Simulation summary

## CH2CF2(ads) → CHCF2(ads) + H(ads) on the Rh(100) surface
harmonic transition-state theory on rev-vdW-DF2 results
remark: this method missed its lab check on barriers
log10(k_f/s⁻¹) at 200 °C: 8.7
log10(k_f/s⁻¹) at 300 °C: 9.4
log10(k_f/s⁻¹) at 400 °C: 9.9
base-10 logarithm of the per-site reverse rate constant in s⁻¹ at 300 °C and unit coverages: 8.2
base-10 logarithm of the reactive sticking coefficient at 300 °C: 0.0